| Formula | Case | Functional | Remark | Ir 4f7/2 binding energy (referenced to the Fermi level, calibrated to one measured line) [eV] | Ir 4f7/2 chemical shift referenced to the substrate's own Ir 4f7/2 line [eV] | Initial-state component of the Ir 4f7/2 binding energy shift with respect to the substrate line [eV] | Final-state contribution to the Ir 4f7/2 core-level shift relative to the substrate peak [eV] |
|---|---|---|---|---|---|---|---|
| bare Ir(111) slab | surface Ir atom (bonded to 9 Ir, and to C of the adsorbate; 0.1 Å above the adsorbate-free surface's top heavy atom) beside intact adsorbed CF3COOH, adsorption density 0.98 nm⁻² | r2SCAN ΔSCF on r2SCAN+rVV10 geometries | its lab check passed, but had no case like this | 60.50 | -0.31 | -0.49 | 0.18 |